Computed values

near-interfacial V_O in an amorphous HfO2/SiO2 bilayer, both layers amorphous, 5.5 Å deep in a-HfO2, measured from interface 1
functional: r2SCAN meta-GGA
remark: one site in one model; shallow levels aren't counted; a lower structure may be missing
energetically favored charge state with the Fermi level at the top of the valence band of amorphous HfO2: 2 e
equilibrium defect charge in the n-type limit, EF = EC of amorphous HfO2: 0.00 e

Al on Hf's site near the interface of amorphous HfO2 on amorphous Al2O3, 2.2 Å into the amorphous HfO2 from interface 2, at a site bonded to 6 O
functional: HSE06 hybrid DFT
remark: one site in one model; shallow levels aren't counted
energetically favored charge state with the Fermi level at the top of the valence band of amorphous HfO2: 1 e
equilibrium defect charge in the n-type limit, EF = EC of amorphous HfO2: -1 e